DD-r2SCAN predicts that a Co substitutional on Y in cubic yttrium(III) oxide (space group Ia-3) (Y site with O coordination number 6 and average bond distance 2.28 Å, supercell moment 5 μB for charge +3, 6 μB for charge +2) (remark: the same atoms are lower as another defect; may be a broken-symmetry spin state; the spin is unsure; a lower electronic state was found; the host also self-traps holes; such barriers missed their lab check, and real ones can be far lower) has a hole capture barrier Eb (classical, CCD, initial charge state q = +2) of 0.02 eV and an Eb (Marcus), hole capture, q = +2 of 0.02 eV.
ωB97M-V//r2SCAN+rVV10 predicts that the etch reaction NiF2(s) + 2 HCOOH(g) → Ni(HCOO)2(g) + 2 HF(g) of crystalline NiF2 (space group P42/mnm) (remark: only r2SCAN+rVV10 has a lab check's verdict; another spin state is close in energy) has a ΔE_rxn per atom removed (overall reaction) of 2.72 eV.
LAK on r2SCAN geometries predicts that a Ga atom (bonded to 5 O; to 4 O without the defect; 2.91 Å from the defect) at interstitial H (charge +1; as a hydroxyl; nearest metals Ga at 2.3 Å, Ga at 2.8 Å, Ga at 2.9 Å, Zn at 2.9 Å and Ga at 3.1 Å) in amorphous Ga-Zn-O with Ga:Zn = 5:1 (remark: such values missed their lab check; a learned potential made the glass) has a quadrupole interaction constant C_Q of the ⁷¹Ga nucleus of 21.0 MHz.
HSE06 gives the complex formed by an In substitutional on Ga and a Ga vacancy in β-gallia (charge -1, spin 1, on the Ga site with 4 O at a mean 1.84 Å and the Ga site with 6 O at a mean 2.00 Å, about Cs symmetry, nucleus: In with 6 O at 2.08 to 2.23 Å, part of the defect, 3.51 Å from the atom with the most spin) (remark: the isotropic part lacks core polarization) an isotropic part of the ¹¹⁵In hyperfine interaction of -0.21 MHz and a ¹¹⁵In anisotropic HF coupling A_aniso (A∥ = A_iso + 2A_aniso) of 0.17 MHz.